Simulation summary

Calculations on AlInGa2O6 in R3 with PBE+D3(BJ) (remark: doubtful: it includes the strain energy of another functional's geometry) yield a mixing energy relative to AlGa3O6 and AlIn3O6 in the R3 structure of 12.34 meV per atom.